Calculated properties

RbMgScCl6 [P312] / PET-OMAD-S (machine-learned potential) / lowest zone-center optical phonon frequency (negative if imaginary): 52.05 cm^-1